| Compound | Space group | Method | Remark | ΔE_mix vs. C2/m Au8CuSn2 and C2/m Ag8CuSn2 [meV atom⁻¹] |
|---|---|---|---|---|
| Ag1 Au7 Cu1 Sn2 | Cm, #8 | r2SCAN meta-GGA | doubtful: the cell and its end members may not have kept one structure | -15.29 |